{"formula": "TeO3", "sg": "R-3c", "case": "missing Te atom (v_Te)", "xc": "r2SCAN with HSE06 band edges", "luminescence band width at room temperature for capture of an electron by the defect with charge +4 [eV]": 0.51}
{"formula": "scheelite-type CaMoO4", "sg": "I41/a", "case": "C-on-O substitution (C_O)", "xc": "r2SCAN with HSE06 band edges", "remark": "further charges may be stable", "luminescence band width at room temperature for capture of an electron by the defect with charge +4 [eV]": 0.62}
{"formula": "CdZnSe2", "sg": "P-4m2", "case": "Ni on Zn's site", "xc": "r2SCAN+rVV10 with HSE06 band edges", "luminescence band width at room temperature for capture of an electron by the defect with charge +1 [eV]": 0.27}
{"formula": "YBiO3", "sg": "Pnma", "case": "Bi antisite on the Y site (Bi_Y)", "xc": "r2SCAN with HSE06 band edges", "remark": "further charges may be stable", "luminescence band width at room temperature for capture of an electron by the defect with charge +2 [eV]": 0.68}
{"formula": "A-type Y2O3", "case": "La-on-Y substitution (La_Y)", "xc": "r2SCAN with HSE06 band edges", "luminescence band width at room temperature for capture of an electron by the defect with charge +1 [eV]": 0.74}
{"formula": "InAsS4", "sg": "I-4", "case": "missing As atom (v_As)", "xc": "r2SCAN+rVV10 with HSE06 band edges", "remark": "further charges may be stable", "luminescence band width at room temperature for capture of an electron by the defect with charge 0 [eV]": 0.46}
{"formula": "BiSb3O9", "sg": "P21/m", "case": "Ni on Sb's site, site 4f at 0.47 0.01 0.7", "xc": "r2SCAN with HSE06 band edges", "luminescence band width at room temperature for capture of an electron by the defect with charge 0 [eV]": 0.55}
{"formula": "NaY(PO4)F", "sg": "C2/m", "case": "missing F atom (v_F)", "xc": "r2SCAN with HSE06 band edges", "remark": "further charges may be stable", "PL FWHM (300 K, hole capture, initial charge 0) [eV]": 0.76}
{"formula": "ordered Sc0.25Ga0.75N", "sg": "Cm", "case": "Mg-on-Sc substitution (Mg_Sc)", "xc": "DD-RSH-CAM", "remark": "further charges may be stable", "luminescence band width at room temperature for capture of an electron by the defect with charge 0 [eV]": 0.52}
{"formula": "LiCaYBr6", "sg": "P-31c", "case": "Cr-on-Li substitution (Cr_Li)", "xc": "r2SCAN+rVV10 with HSE06 band edges", "PL FWHM (300 K, hole capture, initial charge 0) [eV]": 0.48}
{"formula": "Li4Ca2MgSi2N6", "sg": "C2/m", "case": "missing Mg atom (v_Mg)", "xc": "r2SCAN with HSE06 band edges", "remark": "further charges may be stable", "luminescence band width at room temperature for capture of an electron by the defect with charge -1 [eV]": 0.52}
{"formula": "K2NiF4-type Sr2SnO4", "sg": "I4/mmm", "case": "interstitial O (O_i)", "xc": "r2SCAN with HSE06 band edges", "PL FWHM (300 K, hole capture, initial charge -2) [eV]": 0.58}
{"formula": "Y2MgSe4 spinel", "case": "Mg antisite on the Y site (Mg_Y)", "xc": "r2SCAN+rVV10 with HSE06 band edges", "remark": "further charges may be stable", "luminescence band width at room temperature for capture of an electron by the defect with charge 0 [eV]": 0.43}
{"formula": "Li8Nb2O9", "sg": "P-1", "case": "N-on-O substitution (N_O), site 2i at 0.1 0.38 0.66", "xc": "r2SCAN with HSE06 band edges", "remark": "further charges may be stable", "luminescence band width at room temperature for capture of an electron by the defect with charge 0 [eV]": 0.75}
{"formula": "4M-YSeF", "case": "N-on-Se substitution (N_Se), site 2e at 0.59 0.25 0.77", "xc": "r2SCAN with HSE06 band edges", "luminescence band width at room temperature for capture of an electron by the defect with charge 0 [eV]": 0.46}
{"formula": "Al2SiTe", "sg": "I-42d", "case": "N on Si's site", "xc": "r2SCAN+rVV10 with HSE06 band edges", "remark": "further charges may be stable", "PL FWHM (300 K, hole capture, initial charge -1) [eV]": 0.37}